Calculated properties

formula	system	theory	remark	C-O bond length of the newly formed bond in the product [angstrom]	H-O bond length of the newly formed bond in the product [angstrom]
SiO2(101) surface (α-cristobalite) bearing 4.9 OH/nm² as single silanols	reaction O-Zr(NMe2)3* + O3 → O-Zr(NMe2)2(NMeCH2-OOOH)* (oxidant's insertion; following O-H* + Zr(NMe2)4 → O-Zr(NMe2)3* + HNMe2; the grafted Zr is bonded to one O and one OH of the surface), 1.63 nm² surface cell	r2SCAN+rVV10	other bonds change too; the starting surface has a lower form	1.48	0.98